rhombohedral MgSc2SnO6 (R3) by r²SCAN => static dielectric constant 14
tetragonal Ga2CS (I-42d), -2.4% biaxial strain in the (100) plane by r²SCAN => static dielectric constant 12
Li2AgAsS4 (I-42m), +4.5% biaxial strain in the (100) plane by r²SCAN => static dielectric constant 8
Ba4H4ICl3 (I4mm) by PBEsol => static dielectric constant 11
hexagonal Na2Be2SbAs (P-6m2), 1 + 1 superlattice by r²SCAN => static dielectric constant 12
orthorhombic InGa2P3 (Cmc21), +2.4% biaxial strain in the (100) plane, other dimensions held by PBEsol (remark: doubtful) => static dielectric constant 14
tetragonal RbScF2BrCl (I4/mmm) by r²SCAN => static dielectric constant 7
tetragonal Mg2CdZn2S5 (I-4m2), -1.5% biaxial strain in the (001) plane by PBEsol => static dielectric constant 8
trigonal Sc2AlF9 (P-3m1), -2.4% biaxial strain in the (0001) plane, other dimensions held by PBEsol => static dielectric constant 8
rhombohedral Ba3La4O9 (R3) by r²SCAN => static dielectric constant 29
rhombohedral RaSnF6 (R-3), at 3 GPa by r²SCAN+D3(BJ) => static dielectric constant 7
Mg2GeO4 (Fd-3m), +2% biaxial strain in the (001) plane, other dimensions held by r²SCAN => static dielectric constant 9
monoclinic SrHfV2O8 (C2/m), +1.5% uniaxial strain along [001] by r²SCAN => static dielectric constant 16
tetragonal Ca4BaTe5 (I4/mmm), on the lattice of Ca4PbTe5 by PBEsol (remark: doubtful) => static dielectric constant 13
AcZn2VN4 (I-42m), -2% uniaxial strain along [001] by r²SCAN => static dielectric constant 21
orthorhombic Sn2SiC3 (Imm2) by PBEsol => static dielectric constant 13